DFT results

| formula | space group | system | measured | method | remark | calculated energy gap [eV] |
|---|---|---|---|---|---|---|
| BaPbZr2O6 | Imm2 | - | - | DFT (PBEsol) | - | 3.41 |
| CdSe (cadmium selenide) | P42/mnm | - | CdSe (P63mc): band gap 1.74 eV (300 K) | DD-r2SCANH | - | 2.11 |
| KLiSnS2 | C2/m | at 2 GPa | - | DD-RSH-CAM | - | 3.11 |
| Sc2TaPt3 | Immm | - | - | HISS | - | 0.00 |
| RbK2Nb3O9 | P3m1 | - | - | GW (G0W0 from r2SCAN) | - | 3.85 |
| Na2HgBr2I2 | P1 | lattice fixed to that of Ag2HgBr2I2 | - | LAK | - | 2.67 |
| RbO2Cl | Cmcm | - | - | DFT (PBEsol) | - | 2.28 |
| half-Heusler VCoSn | F-43m | - | - | rSCAN | - | 0.85 |
| Cs5H4F | C2/m | - | - | hybrid DFT (HSE06) | - | 3.62 |
| YCu5Sb | P4/mmm | - | - | optB88-vdW | - | 0.00 |
| RbCl2 | I4/mmm | - | - | hybrid DFT (HSE06) | - | 3.52 |
| In2AlGaP2Sb2 | Cm | under biaxial strain of -2.4% in the (010) plane | - | revTPSS | - | 0.72 |
| LaYCoNiSe6 | R3 | - | - | WC | - | 0.00 |
| InAlSb2 | P-4m2 | +1% biaxial strain in the (001) plane | - | TPSSh | - | 1.12 |
| PbSn2Se3 | C2/m | - | - | WC | - | 0.00 |
| Ta3ZrN4 | P-6m2 | on the lattice of Ta3NbN4 | - | hybrid DFT (HSE06) | - | 0.00 |
| bcc SeF6 | Im-3m | - | - | HSE06+D3 | - | 7.03 |
| Hf4Ni4AlGaSb2 | I-4 | - | - | HISS | - | 0.58 |
| Na4SiCN4 | C2/m | - | - | DFT-LDA | - | 0.99 |
| Ga2Al2As3Sb | C2 | under biaxial strain of -1% in the (001) plane | - | hybrid DFT (HSE06) | - | 1.54 |
| CrRh4CuGa2 | P4/mmm | at 5 GPa | - | hybrid DFT (HSE06) | - | 0.00 |
| BaCrNiAs2 | I-4m2 | at 12 GPa | - | hybrid DFT (HSE06) | doubtful | 0.00 |
| TiMo3S4Te4 | P3m1 | uniaxial strain ε = -1% along [11-20] | - | HSE06+D3(BJ) | - | 0.00 |
| AgGaSeTe | Cc | at 3 GPa | - | HSEsol | - | 1.31 |